| Formula | Symmetry | Theory | Atomic volume [Å^3/atom] |
|---|---|---|---|
| ScCu2Te3 | P21/m | r²SCAN+rVV10 | 25.4 |